hexagonal molybdenum dinitride (MoN2) [P-6m2, no. 187], (0001)-plane biaxial strain: -2%; DFT (r2SCAN); out-of-plane strain ε_⊥ for the (0001) orientation: 0.788 %
trigonal HfPt3S8 [P-3m1, no. 164], (0001)-plane biaxial strain: -3%; r2SCAN+D3(BJ); out-of-plane strain ε_⊥ for the (0001) orientation: 4.461 %
CuPt-ordered Ga2AsSb [R3m], +3% biaxial strain in the (0001) plane; DFT (r2SCAN); out-of-plane strain ε_⊥ for the (0001) orientation: -1.255 %
rhombohedral InAl3P2As2 [R3m, no. 160], (0001)-plane biaxial strain: -1%; DFT (r2SCAN); out-of-plane strain ε_⊥ for the (0001) orientation: 0.523 %